First-principles data

PW91 run on Ni2ZrTiO6 [R3] finished: maximum atom-resolved spin moment = 1.577 μB
PBE+U run on Ag3GdBr6 [R-3] finished: maximum atom-resolved spin moment = 6.860 μB
r²SCAN run on VCu6TlO8 [Imm2] finished: maximum atom-resolved spin moment = 3.280 μB
MS2 run on Ba2NiWO6 [Fm-3m] finished: maximum atom-resolved spin moment = 1.709 μB; vs experimental value: ordered moment 2.3 μB (perovskite, for Ni, neutron diffraction)